Simulation summary

Task: estimate the PBEsol ΔSCF on r2SCAN+rVV10 geometries result for a surface Pd atom (bonded to 9 Pd, and to O of the adsorbate; 0.1 Å above the adsorbate-free surface's top heavy atom) beside intact adsorbed EtOH on bare Pd(111) (coverage 0.95 per nm²).
Answer: core-level Pd 3d5/2 binding energy (from the Fermi level, calibrated to one measured line) 334.94 eV and core-level Pd 3d5/2 binding-energy shift (relative to the substrate's own line) -0.15 eV